Simulation summary

Within DD-PBE0, amorphous indium titanium oxide (In:Ti = 5:1 in atomic ratio) with interstitial hydrogen (remark: a learned potential made the glass; not checked against measurements) is found to have a standard deviation over sites of the lowest single-hop barrier (charge +1, the proton moves to another O) of 0.31 eV. Within DD-PBE0, a single F-for-O substitution in a low-density model of amorphous InGaZnO4 at 5.24 g/cm³ (remark: a learned potential made the glass; not checked against measurements; a lower hop is often missed; one hop doesn't show how mobile it is) is found to have a standard deviation over sites of the lowest single-hop barrier (charge +1, F moves to another place) of 0.72 eV. oxygen vacancy in amorphous In–Ge–O (In:Ge = 5:1) was studied in DD-PBE0 (remark: a learned potential made the glass; not checked against measurements; only 10 of 24 sites gave a value; in r2SCAN it would probably ionise first at most sites; a larger cell would probably lower r2SCAN's barrier at most sites), where its standard deviation over sites of the lowest single-hop barrier (charge 0, the vacancy moves) equals 0.62 eV. interstitial F in amorphous In-Ga-Zn oxide (In:Ga:Zn = 10:1:1) was studied in HSE06 (relaxed in HSE06) (remark: a learned potential made the glass; not checked against measurements; a lower hop is often missed; one hop doesn't show how mobile it is; the sites that gave a value needn't be typical), where its standard deviation over sites of the lowest single-hop barrier (charge -1, F moves to another place) equals 0.51 eV. amorphous indium zinc oxide (In:Zn = 1:5 in atomic ratio) with interstitial chlorine was studied in DD-PBE0 (remark: a learned potential made the glass; not checked against measurements; a lower hop is often missed; one hop doesn't show how mobile it is), where its standard deviation over sites of the lowest single-hop barrier (charge -1, Cl moves to another place) equals 0.36 eV. one F atom replacing one O atom in amorphous In-Ga-Zn oxide (In:Ga:Zn atomic ratio 1:1:2) was studied in HSE06 (relaxed in HSE06) (remark: a learned potential made the glass; not checked against measurements; a lower hop is often missed; one hop doesn't show how mobile it is; the sites that gave a value needn't be typical), where its standard deviation over sites of the lowest single-hop barrier (charge +1, F moves to another place) equals 0.46 eV. amorphous tin zinc oxide (Sn:Zn = 1:2 in atomic ratio) with interstitial hydrogen was studied in HSE06 (relaxed in HSE06) (remark: a learned potential made the glass; not checked against measurements; only 6 of 18 sites gave a value; in r2SCAN it would probably ionise first at some sites), where its standard deviation over sites of the lowest single-hop barrier (charge -1, from H on metal to a hydroxyl) equals 0.25 eV.